Nb3Au (Pm-3n)
functional: GGA-PBE
Poisson's ratio (Hill): 0.337
longitudinal acoustic velocity (polycrystalline average): 4.980 km s⁻¹
speed of sound (shear waves, polycrystal): 2.468 km s⁻¹
Debye temperature from elastic constants: 315.4 K
experiment: Debye temperature = 280 K (A15, calorimetric)